Computed values

At the DFT-PBEsol level, a neutral Ag-on-In antisite in AuAg6In2 (space group C2/m) (cell size N_atoms = 36) shows a density of states within about 0.4 eV of the Fermi level of 0.280 states/eV per atom.

According to DFT (r2SCAN), YTaN2 (space group R-3m) has a density of states within about 0.4 eV of the Fermi level of 0.322 states/eV per atom.

At the DFT-PBEsol level, the (001) Rb2SrSnTe4 surface (space group I-42m) (d_slab = 15.9 Å) shows a surface energy of 0.45 J/m2.

According to EAM (force field), Ti4Co5Cu (space group P4/mmm) (remark: doubtful: it relaxed to a cell whose proportions differ from the given one's by over 8%) has a bulk modulus of 133 GPa.